Simulation summary

Calculations on Y2Co(SO4)2(TeO3)2 (space group P-1) with r2SCAN+U yield a mean electron mass of 12.00 m_e. Calculations on intermetallic Sr2MgNiIn6 (space group P-3m1) with DFT (r2SCAN) yield an electrons per atom (filled shells, Ni 3d) of 9.0, a band centre from the Fermi level (filled shells, Ni 3d) of -1.81 eV, an electrons per atom (filled shells, In 5s) of 1.3, a band centre from the Fermi level (filled shells, In 5s) of -5.33 eV, an electrons per atom (filled shells, In 5p) of 2.4 and a band centre from the Fermi level (filled shells, In 5p) of -2.43 eV. With DFT (r2SCAN), we obtain for Cs2KIrF6 (cesium potassium iridium fluoride) (space group Fm-3m) a field gradient Vzz (Cs) of 0.00 ×10²¹ V/m², a field gradient Vzz (K) of 0.00 ×10²¹ V/m², a field gradient Vzz (Ir) of 0.00 ×10²¹ V/m², a field gradient Vzz (F) of 14.3 ×10²¹ V/m² and a field gradient's asymmetry (F) of 0.00. Calculations on intermetallic Ag3InGa3 (space group P6_3/mmc) with DFT (r2SCAN) yield a field gradient Vzz (Ga) of -3.91 ×10²¹ V/m², a field gradient's asymmetry (Ga) of 0.52, a quadrupole coupling size (Ga) of 16.1 MHz and a highest NQR line (Ga) of 8.43 MHz. Calculations on HfTaSi2As2 (space group P4mm) with DFT (r2SCAN) yield a bulk modulus of 150 GPa. Calculations on Sc3Mn4Ge4 (scandium manganese germanide) (space group Immm) with DFT (r2SCAN) yield a states at the Fermi level per eV per atom of its element (Sc 3d) of 0.91, a states at the Fermi level per eV per atom of its element (Mn 3d) of 0.86, a states at the Fermi level per eV per atom of its element (Ge 4s) of 0.015 and a states at the Fermi level per eV per atom of its element (Ge 4p) of 0.21. Calculations on intermetallic In3GaSn2 (space group Cmmm) with DFT (r2SCAN) yield an electrons per atom (filled shells, In 5s) of 1.3, a band centre from the Fermi level (filled shells, In 5s) of -4.78 eV, an electrons per atom (filled shells, In 5p) of 1.7, a band centre from the Fermi level (filled shells, In 5p) of -3.66 eV, an electrons per atom (filled shells, Ga 4s) of 1.3 and a band centre from the Fermi level (filled shells, Ga 4s) of -5.58 eV. With DFT (r2SCAN), we obtain for Zr3Ti2Ir3 (space group P63/mcm) a field gradient Vzz (Zr) of 2.94 ×10²¹ V/m², a field gradient's asymmetry (Zr) of 0.64, a quadrupole coupling size (Zr) of 12.5 MHz, a highest NQR line (Zr) of 3.51 MHz, a field gradient Vzz (Ti) of 2.86 ×10²¹ V/m² and a field gradient's asymmetry (Ti) of 0.00.